DFT results

Calculations on the ordered Sn0.25Si0.75(010) surface [Fmm2] (9.6 Å film with H-terminated surfaces) with PBEsol yield an ionization potential (IP) of 4.51 eV.